First-principles data

compound; symmetry; method; nearest-neighbour Co–S distance [Å]; nearest-neighbour V–S distance [Å]; nearest-neighbour Tl–S distance [Å]
TlCoVS3; P21/m; DFT (r2SCAN); 2.19; 2.38; 2.99